Simulation summary

A neutral vacancy on the rhodium sublattice (5-fold site) in Ga$_{4}$PtRh$_{3}$Sr$_{2}$ (space group P$\bar{4}$m2, No. 115) (30-site supercell) was studied in r²SCAN+rVV10, where its N(E) within ~0.4 eV of E$_{F}$ equals 0.422 states/eV per atom.